{"compound": "PoGa2Se4", "space_group": "I4/m", "method": "LDA", "elastic constant C13 [GPa]": 14.11, "elastic constant C33 [GPa]": 87.48, "elastic constant C44 [GPa]": 19.08, "νH": 0.177, "polycrystalline P-wave velocity [km s⁻¹]": 2.991, "aggregate shear-wave velocity VS [km s⁻¹]": 1.874}
{"compound": "In2 S3 Sb2 Se3", "space_group": "R3m", "system": "-1% biaxial strain parallel to (0001)", "method": "rVV10", "remark": "without LO-TO splitting", "highest phonon wavenumber at q = 0 (without LO–TO splitting) [cm⁻¹]": 261}
{"compound": "F6 Lu1 Na1 Rb2", "space_group": "I4/m", "method": "r²SCAN", "E_f [eV/atom]": -3.58}
{"compound": "Cu6 S1 Se3 Tl2", "space_group": "Cm", "method": "GGA-PBEsol", "volume per atom [Å³ per atom]": 18.4}